DFT results

crystal  space group  system  functional  remark  result
W3MoSe8  P-6m2  -0.75% uniaxial strain along [1-100]  rev-vdW-DF2  -  strain energy E_s 0.658 meV/atom; tension-positive uniaxial stress -1.331 GPa
Li2BiSbO6  R3  -0.8% biaxial strain in the (0001) plane  LDA  -  CBM effective mass 0.45 m₀
CaZn5O6  P31m  -  PBE+D4  -  hole conductivity effective mass (directional harmonic mean) 0.706 m₀
Zr2P2ClBr  -  sheet  GGA-PBEsol  doubtful: the gap is so narrow that the bands may be crossed or inverted  calculated E_g^dir 0.840 eV
In5P2As2Sb  Imm2, no. 44  -1.5% biaxial strain in the (001) plane  LDA  -  volume per atom 27.2 Å³/atom
Ba2SnTiO6  P4/mmm, no. 123  started as P4/mmm  rSCAN  -  calculated E_g^dir 2.426 eV
AgIn2  R3m, no. 160  +0.75% uniaxial strain along [11-20]  GGA-PBE  doubtful: the cells may differ in a second way, such as a distortion that only some of them made, so their differences needn't come from the stated change  DOS within ~0.2 eV of E_F 0.388 states/eV per atom; strain energy E_s -2.891 meV/atom; tension-positive uniaxial stress 0.091 GPa
GaAlNP  P3m1, no. 156  -  LDA  -  softest optical mode frequency at q = 0 (negative if unstable) 117.0 cm-1
Hf2SnS3Se3  -  sheet, +3% biaxial strain in its plane  GGA-PBE  -  CBM effective mass 0.43 m₀
α-molybdenum disilicide  I4/mmm, no. 139  +1.6% uniaxial strain along [110]  PBEsol+SOC  -  calculated band gap 0.00 eV
ordered Sn0.5Ge0.5Te  R-3m, no. 166  +2.4% biaxial strain in the (0001) plane  LDA  -  calculated band gap 0.00 eV
ordered W0.5Mo0.5Te2  P-6m2, no. 187  -  rev-vdW-DF2  doubtful  hole conductivity effective mass (directional harmonic mean) 1.446 m₀; Poisson's ratio (Voigt–Reuss–Hill average) 0.185